First-principles data

compound & symmetry & system & theory & remark & result \\
\hline
Hf2NiSi2 & C2/m & - & hybrid DFT (HSE06) & doubtful: it includes the strain energy of another functional's geometry & enthalpy of formation -0.93 eV/atom \\
AlN₆Sc₄Y (100) & C2/m & film thickness 4.7 Å & HISS & doubtful: it includes the strain energy of another functional's geometry & specific surface energy 3.56 J m⁻² \\
CSi₇ & I4̄2m & - & hybrid DFT (HSE06) & - & theoretical widest DOS gap near the Fermi level E_F 0.983 eV; theoretical HOMO-LUMO energy gap ΔE_HL 0.983 eV \\
Ca₃Al₂O₆ (tricalcium aluminate) & I4/mmm & (101) facet, film thickness 3.6 Å & DFT (LDA) & - & theoretical direct gap E_g,dir 3.205 eV \\
CuGaO₄Sn₂ & C2/m & N incorporated on the O sublattice (next to 1 Ga and 3 Sn), 1 out of 16 & DFT-PBEsol & - & substitution energy 3.30 eV \\
BaHf₂O₆Pb & Fm3̄m & - & evGW@r2SCAN & - & theoretical E_g 3.91 eV \\
Ga₂LaPd₂ (100) & P4/nmm & film thickness 6.6 Å & DFT (r2SCAN) & - & nearest-neighbor distance averaged over all atoms 2.610 Å; slab thickness between the outermost nuclei 4.731 Å; min. internuclear distance 2.437 Å \\
ClHYb & P4/nmm & - & DFT-PBEsol & - & bulk modulus 53 GPa \\